Calculated properties

According to rev-vdW-DF2, trigonal C5Ge3Si6Zr2 (space group P3m1, no. 156) has a D_calc of 4.447 g/cm3, an average nearest-neighbor distance ⟨dNN⟩ of 2.057 angstrom, a cell parameter a of 3.266 angstrom, a cell parameter along the c axis of 25.43 angstrom and a d_avg (Zr site to first-shell neighbours) of 2.088 angstrom.

At the HSE03 level, a sheet of WSSe (-2% biaxial strain in its plane) shows a calculated electronic band gap of 2.14 eV.

According to PBE, trigonal Cr2SeTe (space group P-3m1, no. 164) has a total magnetic moment per atom of 1.94 μ_B/atom.

According to PBE+D3(BJ), GaSbSTe2 (space group R3m) (remark: doubtful: the cell is unstable against strain in DFT) has an elastic tensor component C11 of 35.43 GPa, an elastic tensor component C12 of 81.31 GPa, an elastic tensor component C13 of 27.11 GPa, an elastic tensor component C33 of 40.70 GPa and an elastic tensor component C44 of -47.71 GPa.